Calculated properties

r²SCAN+U predicts that GaCrWO6 [P4_2nm] has a K/G of 2.02, a longitudinal wave velocity of 7.32 km/s, a transverse speed of sound of 3.99 km/s, a Debye sound velocity vD of 4.46 km/s, a θD of 608 K and a minimum phonon thermal conductivity of 1.8 W m⁻¹ K⁻¹.

DFT-r2SCAN predicts that Cu2MgAsSe4 [I-42m] has an unscreened intraband plasma energy of 1.77 eV, a minimum unscreened plasma energy over polarizations of 1.55 eV, a ħω of the lowest plasmon of 16.79 eV, an onset of interband transitions of 0.39 eV, a solar energy absorption of an opaque layer of 70 % and a T_lum (film thickness 10 nm) of 43 %.

r²SCAN+rVV10 predicts that YZrSb [P4/nmm] has a C11 of 124 GPa, a C12 of 81.2 GPa, a C13 of 58.9 GPa, a C33 of 157 GPa, a C44 of 47.0 GPa and a C66 of 79.0 GPa.

DFT-r2SCAN predicts that recoil-free γ-ray resonance absorption by ruthenium-99 in VRuP [Pnma] has an isomer shift at Ru nuclei with respect to a metallic Ru absorber of -0.26 mm/s, a ruthenium nuclear quadrupole coupling e²Qq of -0.16 mm/s, an electric field gradient Vzz at Ru of -2.12 ×10²¹ V/m² and a ruthenium electric field gradient (EFG) asymmetry parameter of 0.33.

DFT-r2SCAN gives Y2Pd4P3 [I-4m2] an occupation n_4d per Y atom of 2.0, a mean energy of the filled yttrium 4d states measured from the Fermi level of -3.18 eV, an occupation n_4d per Pd atom of 9.2, a mean energy of the filled palladium 4d states measured from the Fermi level of -3.99 eV, an occupation n_3p per P atom of 3.8 and a mean energy of the filled phosphorus 3p states measured from the Fermi level of -4.55 eV.

DFT-r2SCAN predicts that Fe4Ni3Si [Immm] has a site-resolved magnetic moment (Si) of -0.05 Bohr magnetons.

DFT-r2SCAN predicts that Fe2CoPd9 [P4/mmm] has a formation energy from the elements of -0.10 eV/atom.

r²SCAN+U gives MoO(PO4) [P-1] an effective mass of holes at an angle of 4° to [10−1] of 2.5 m0, an effective mass of holes at an angle of 4° to [101] of 18 m0 and an effective hole mass at 4 degrees from the direction perpendicular to the a–c plane of 47 m0.

DFT-r2SCAN predicts that Y3ScZn8 [R3m] has an ε1 at 633 nm of -9.6 and an ε″(633 nm) of 14.

r²SCAN+U predicts that Mn4FeO8 [C2/m] has an electron effective mass along [010] of 0.40 m0, an electron m* at 2° relative to the c axis of 1.5 m0 and a me* at 2° from the (100) plane normal of 22 m0.

DFT-r2SCAN predicts that Y3NiAl3Ge2 [P-62m] (remark: metallic, and in good metals electrons carry most of the heat) has an electronic thermal conductivity from the Wiedemann–Franz law at 300 K of 16 W m⁻¹ K⁻¹, a K/G of 1.49, a longitudinal wave velocity of 5.77 km/s, a transverse speed of sound of 3.43 km/s, a Debye sound velocity vD of 3.80 km/s, a θD of 422 K and a minimum phonon thermal conductivity of 0.98 W m⁻¹ K⁻¹.

DFT-r2SCAN predicts that CeTcSi [Pnma] has a plasma energy ħω_p of 2.32 eV, a Fermi velocity vF (rms) of 1.76 ×10⁵ m/s, a ρλ of 17.5 ×10⁻¹⁶ Ω m², a plasma frequency along the direction where it is lowest of 1.61 eV, an ωp,max of 2.71 eV and a ρ0λ along the best axis of 13.8 ×10⁻¹⁶ Ω m².